Calculated properties

Compound	Symmetry	Case	Theory	Triaxial modulus 3B (three times the bulk modulus) [GPa]
SiC	P6$_{3}$mc, #186	4H polytype, in hydrostatic tension	r2SCAN	683
Al	Fm-3m, #225	in hydrostatic tension	r2SCAN	280